Calculated properties

Formula  Space group  System  Functional  Remark  Surface energy σ [J/m2]
α-cristobalite BeF2  P41212  (001) surface, 6.6 Å film  TPSS  doubtful: it includes the strain energy of another functional's geometry  0.71
TiNb5  Cmmm  (100) surface, 9.2 Å film  SG4  doubtful: it includes the strain energy of another functional's geometry  2.29
PtCoW2(100)  I4/mmm  7.5 Å slab  PBEsol  -  3.30
YNiCuSi2  I-4m2  (100) surface, 7.9 Å film  HSE06  doubtful: it includes the strain energy of another functional's geometry  1.87
Ti2CoIn  C2/m  (100) surface, 18.5 Å film  LDA  doubtful: it includes the strain energy of another functional's geometry  1.89
SnCuAg2(100)  Pmmn  4.6 Å slab  PBEsol  -  0.85
Cu2PdPt(110)  Fm-3m  4.2 Å slab  PBEsol  -  1.82
Ga2Te5  I4/m  (101) surface, 5.1 Å film  rSCAN  doubtful: it includes the strain energy of another functional's geometry  0.13
LiSr2RuO6  I4/m  (100) surface, 10.9 Å film  r2SCAN  -  0.93
GaMg(110)  Cmcm  11.0 Å slab  r2SCAN  -  0.74
Sn2Au2PdSb2(110)  C2/m  7.9 Å slab  r2SCAN  -  0.60
AlCuNiNb(110)  F-43m  10.6 Å slab  optB86b-vdW  doubtful: it includes the strain energy of another functional's geometry  2.03
InZnScMg(110)  F-43m  21.6 Å slab  PET-OMat-S (machine-learned potential)  -  0.71
perovskite GaYO3(100)  Pnma  11.1 Å slab  MACE-MPA-0+D3(BJ) (machine-learned potential)  -  1.50
AlCu2(10-10)  P-3m1  10.7 Å slab  r2SCAN  doubtful: the cell's symmetry or starting geometry may have kept it from a lower structure  1.75
Au2Zr(100)  I4/mmm  3.5 Å slab  PBEsol  -  1.88
MnLiF4(010)  P21/c  7.0 Å slab  HSE06  -  0.32
Ba3Pt7Ga2  C2/m  (100) surface, 13.8 Å film  HSE06  doubtful: it includes the strain energy of another functional's geometry  1.02
InBi2O4F(010)  C2/m  3.4 Å slab  r2SCAN  -  0.58
ZnPdLa2(010)  P21/m  9.2 Å slab  PET-MAD-S 1.6 (machine-learned potential)  -  0.99
Ni2PdCo(100)  I-4m2  3.6 Å slab  EAM (force field)  -  1.81
MnTiSb(010)  Pnma  3.8 Å slab  PBEsol  doubtful  1.47
PtSbSe(001)  P213  12.7 Å slab  SOGGA  doubtful: it includes the strain energy of another functional's geometry  0.60
Ga2Y2Mg(100)  P4/mbm  14.6 Å slab  r2SCAN  -  1.42